Ga-Zn-O in the amorphous phase (Ga:Zn at. ratio 1:1), Zn atom (with a share of the trapped electrons; neighbours O at 1.98, 1.98 and 2.28 Å; nearest metal Ga at 2.38 Å; 2.39 Å from the defect) at interstitial H (charge -1; as a hydroxyl; nearest metals Ga at 2.3 Å, Zn at 2.4 Å, Zn at 2.6 Å, Zn at 2.7 Å and Zn at 2.9 Å) by r²SCAN (remark: not checked against measurements; a learned potential made the glass; metals trap two of the electrons; without the cell's charged background, about 0.2 eV higher per unit of positive charge; with the core hole its sign may differ) → initial-state Zn 1s binding-energy shift (relative to its element's mean in the defect-free film) 0.51 eV, initial-state Zn 1s binding-energy shift (relative to the same atom without the defect) 0.82 eV
adsorbate-free W(110), band of the scissor of CH2 bonded to C and Ru (mixed with the C-C stretch of CH2 bonded to C and Ru; 2 modes per cell) at the reacting site after the step Ru(dmbd)(CO)3 → Ru(dmbd)(CO)2* + CO* (dmbd = 2,3-dimethylbutadiene), in-plane cell area of 1.1 nm² by rev-vdW-DF2 (remark: such values missed their lab check in r2SCAN+rVV10; the product may have lower forms) → harmonic wavenumber (intensity-weighted mean) 1467 cm-1
adsorbate-free Ta(110), surface Ta atom (bonded to H and 10 Ta, and to Si of the adsorbate; level with the adsorbate-free surface's top heavy atom; one of 3 alike) beside reacted SiH4 (split into SiH (on Ta) and 3 × H (on Ta)), at a coverage of 0.81/nm² by r2SCAN+rVV10 (remark: other products may be lower) → bond length Ta-H 2.01 Å, shortest bond length Ta-Ta 2.75 Å, longest bond length Ta-Ta 3.56 Å, bond length Ta-Si (to the adsorbate) 2.53 Å
aluminum nitride, complex formed by Li on the Al site and Sc on the Al site, charge -1, spin 1/2, about Cs symmetry, nucleus: N with 2 Al at 1.85 Å, 1 Sc at 2.05 Å and 1 Li at 2.29 Å, with the most spin by r2SCAN on HSE06 geometries (remark: in a test radical the isotropic part was over 25% off the all-electron value) → isotropic ¹⁴N hyperfine coupling a 38.2 MHz, axial ¹⁴N hyperfine coupling b (A∥ = a + 2b) 30.5 MHz
N diffusion along the Σ9 (221)[1-10] STGB in fcc Cu by PBEsol (remark: the same calculation in r2SCAN missed its lab check) → segregation energy from its most stable site in bulk Cu (negative if bound) -0.61 eV
wurtzite Al0.67Sc0.33N(0001) film sandwiched between Ti-terminated TiN(111) electrodes under short-circuit conditions, 8 cation planes thick, ordered alloy with zigzag chains of the rarer cation, rock-salt TiN strained to fit the film, abrupt single-domain model, polarized from bottom to top, with one added N atom in the layer of cation plane 2 from the bottom, one per 55 Å², neutral cell by PBEsol with a finer k-mesh on r2SCAN+rVV10 geometries (remark: not checked against measurements; the electrode is strained by up to 5.6%) → formation energy of the added N (relative to N2 at 0 K, uncorrected) 1.45 eV
polar orthorhombic Hf0.5Zr0.5O2 (space group Pca2₁), (101)-oriented film at +1% biaxial strain, single Hf16Zr16O64 special quasirandom structure, lowest unconstrained polarization-switching path found for 32 formula units by LDA (remark: not checked against measurements; its saddle is one of uniform reversal) → switching barrier 49.6 meV per formula unit
A-type lanthana, Co on the La site, total magnetic moment 2 μB for q = -2 and 1 μB for q = -3 by HSE06 (remark: it has rearranged away from the named sites; a lower electronic state was found; the host also self-traps holes; such values missed their lab check) → emission width at 0 K (hole capture at charge -3) 0.47 eV
InMe3 adsorbed on Si(111), with one OH on each top Si atom, undissociated, 0.87 molecules/nm² by RPBE-D3//r2SCAN+rVV10 (remark: not checked against measurements; an idealized termination; at best metastable, as a reacted form is lower in r2SCAN+rVV10) → adsorption energy (negative if bound) -0.61 eV
tetragonal iridium dioxide (P42/mnm), vacancy-mediated migration of Rh, replacing iridium, with an iridium-site vacancy as its partner by PBEsol on r2SCAN geometries (remark: the same calculation in r2SCAN missed its lab check) → activation energy of diffusion at a fixed vacancy concentration 4.50 eV
the aqueous cleavage of the Sn-O bond of Sn(OH)3-OZn(OH)(H2O)2 (a cluster model of an oxide of In, Ga, Zn or Sn, such as IGZO or ITO) by H3PO4, 3 further explicit waters, etchant at 1 mol/L, a path on which the metal first binds the new group by PBE0-D3(BJ)/SMD//B3LYP-D4 (remark: this method missed its lab check; in ωB97M-V/SMD it lies below a neighboring minimum, so is no barrier from that side; includes the metal's uptake of water; the metal may hold too few waters; forms with a further bridge, which can be much lower, were left out) → Gibbs energy of the second transition state relative to the separated reactants (H transfer, 25 °C) -126.8 kJ/mol
hexagonal hafnium (P63/mmc), interstitial F, in equilibrium with HF and H2 at 1 bar each, compound phases excluded by RPBE on rescaled r2SCAN geometries (remark: not checked against measurements; beyond the dilute limit, so only a formal value) → log10 of the solubility in F atoms per host atom (100 °C) 0.5, log10 of the solubility in F atoms per host atom (400 °C) -1.7
LiF(100) surface, reaction Li* + F* + Hacnac(g) → Li vacancy + Li(acnac)(g) + HF(g) (acnac = 4-iminopent-2-en-2-olate) at a top Li atom (originally bonded to 5 F), surface area of 1.18 nm² per cell by ωB97M-V//r2SCAN+rVV10 (remark: r2SCAN+rVV10 missed its lab check on which materials etch) → overall reaction energy per atom removed 3.75 eV
diffusion of the Si self-interstitial along the Σ5 (310)[001] symmetric tilt grain boundary in fluorite CoSi2 by RPBE (remark: not checked against measurements; the defect's lowest form includes an antisite, and might come apart) → segregation energy from the same defect in bulk CoSi2 (negative if bound) -1.05 eV
tetragonal Ru2Al3 (I4/mmm), vacancy-mediated migration of Ti, replacing aluminum, with an aluminum-site vacancy as its partner by r²SCAN (remark: this method missed its lab check; a lower, disordered structure isn't counted; an upper bound) → activation energy of diffusion at a fixed vacancy concentration 1.06 eV
further B atom added to Rh(211) with an existing B coverage of 11.2 atoms nm⁻², in-plane cell area 1.78 nm² by rev-vdW-DF2 → net Bader charge on the adsorbate -0.01 e, work function change on adsorption 0.03 eV, highest harmonic wavenumber of the adsorbate 731 cm-1
α-cristobalite SiO2(101) surface with 4.9 single silanol groups per nm², band of the bend of CH bonded to two C and Hf (mixed with the C-C stretch of CH bonded to two C and Hf; the highest in wavenumber of 6 such; 4 modes per cell) at the reacting site after the step O-H* + HfCp2Cl2 → O-Hf(C5H5)2Cl* + HCl, in-plane cell area of 1.6 nm² by r2SCAN+rVV10 (remark: such values missed their lab check in r2SCAN+rVV10; the product may have lower forms) → harmonic wavenumber of the band's lowest mode 1461 cm-1, harmonic wavenumber of the band's highest mode 1477 cm-1
gallium(III) nitride, complex formed by Ca on the Ga site and a Ga vacancy, spin-polarized, total moment 1 μB at charge state -1 and 2 μB at charge state -2, not the lowest-energy structure but a metastable one at charge state -2 by r2SCAN + one-dimensional multiphonon theory with HSE06 coupling (remark: one charge is never the lowest (negative U); the pair isn't bound at some charges; one charge would lose its carrier to a band; from an extrapolated curve; other routes probably dominate; such values missed their lab check badly, and real capture can be far faster) → direct multiphonon capture cross-section at 300 K (hole capture at charge -2) 1.6e-22 cm²
monoclinic ZrO2 (P21/c), Hf on Zr's site next to Si on Zr's site, charge -1, C1 symmetry, atom: the defect's Si, with 3 O as neighbours by r²SCAN → on-site force constant (stiffest axis, with all other atoms held) 34.2 eV/Å², on-site force constant (middle axis, with all other atoms held) 25.7 eV/Å², on-site force constant (softest axis, with all other atoms held) 20.6 eV/Å²
one Cl atom on suspended 1H-WS2 monolayer with a closest-spaced top–bottom pair of S vacancies, at the penetration transition state by r2SCAN+rVV10 (remark: bonds of the sheet break open) → harmonic wavenumber of the guest with the sheet held still (highest mode) 508 cm-1, harmonic wavenumber of the guest with the sheet held still (2nd highest mode) 403 cm-1
non-crystalline TiSi2O6, one Kr atom, static structure, most stable location in one simulation box, center-to-nearest-atom distance in undisturbed glass: 3.24 Å, shortest contact: Kr···O 3.35 Å by r2SCAN+rVV10 (remark: a learned potential made the glass; bonds of the glass change) → harmonic wavenumber of the guest with the glass held still (highest mode) 60 cm-1, harmonic wavenumber of the guest with the glass held still (2nd highest mode) 50 cm-1, harmonic wavenumber of the guest with the glass held still (3rd highest mode) 30 cm-1
amorphous In-Zn oxide (In:Zn = 1:3), Zn atom (bonded to 4 O; 3.73 Å from the defect) at an O vacancy holding one H (charge -1; as H on metal; the missing O was bonded to 1 In and 3 Zn; nearest metals Zn at 1.9 Å, Zn at 2.1 Å, Zn at 2.1 Å, In at 2.2 Å and Zn at 3.1 Å) by r²SCAN (remark: such values missed their lab check; a learned potential made the glass; it may ionize in a larger cell; metals trap two of the electrons, and in HSE06 such forms are almost never as stable as charge +1) → quadrupole coupling C_Q of ⁶⁷Zn 18.5 MHz, field-gradient asymmetry η 0.80
amorphous In-Ga-Zn oxide (In:Ga:Zn = 1:4:1), H atom (neighbours Ga at 1.63 Å (which has 3 O), Ga at 1.82 Å (4 O); nearest O at 2.50 and 2.70 Å) at an O vacancy holding one H (charge +1; as H on metal; the missing O was bonded to 3 Ga and 1 Zn; nearest metals Ga at 1.8 Å, Ga at 2.0 Å, Ga at 2.4 Å, Zn at 2.6 Å and Ga at 3.6 Å) by r²SCAN (remark: such values missed their lab check, which had only other elements; a learned potential made the glass) → quadrupole coupling C_Q of ²H 0.085 MHz, field-gradient asymmetry η 0.20
zircon-type hafnium orthosilicate, vanadium on the Hf site, charge -2, spin 3/2, about C2v symmetry, nucleus: Si with 4 O at 1.61 to 1.63 Å, 2.73 Å from the atom with the most spin by HSE06 (remark: the isotropic part lacks core polarization) → principal ²⁹Si hyperfine value (smallest in size) -0.88 MHz, principal ²⁹Si hyperfine value (middle in size) -0.92 MHz, principal ²⁹Si hyperfine value (largest in size) -2.98 MHz